Simulation summary

| formula | system | functional | Si-I distance at the transition state (a bond that the reaction forms) [Å] | Si-H distance at the transition state (a bond that the reaction forms) [Å] | scissile I–H bond length in the transition structure [Å] | TS bond distance of the Si–Si bond cleaved in the reaction [Å] | TS imag. freq. (lower limit) [1/cm] |
|---|---|---|---|---|---|---|---|
| H/Si(100)-(2×1) with H-Si-Si-H dimers | etch step (*Si)2(*SiH)SiI + HI(g) → (*Si)(*SiH)SiI2 + *SiH (HI breaking the Si-Si back bond), 1.18 nm² cell | r2SCAN+rVV10 | 3.30 | 1.78 | 2.39 | 2.64 | 427 |